Compound, Space group, System, Method, Theoretical band-gap energy [eV]
monoclinic PtSSe, No. 11, "sheet, 2-layer stack", PBE+rVV10L, 0.46
Li4NH, I41/a, -, LAK, 2.62
cubic STe3Zn4, No. 215, -, PBEsol0, 2.45
monoclinic Ba4Ge3Si5, No. 5, -, LDA, 0.00